According to r2SCAN ΔSCF on r2SCAN+rVV10 geometries, a surface Hf atom (bonded to 6 O; 0.8 Å below the adsorbate-free surface's top heavy atom) beside intact adsorbed SiMe2(NMe2)2 on clean monoclinic HfO2(001) surface (coverage 0.95 per nm²) (remark: its lab check passed, but had no case like this; the surface is metastable, as it has a lower form; a bond of the surface opens; less sure for a transition metal in a compound) has a core-level Hf 4f7/2 binding-energy shift (relative to the substrate's own line) of -0.28 eV, an initial-state part of the Hf 4f7/2 shift (relative to the substrate's own line) of -0.36 eV and a final-state (screening) part of the Hf 4f7/2 shift (relative to the substrate's own line) of 0.08 eV.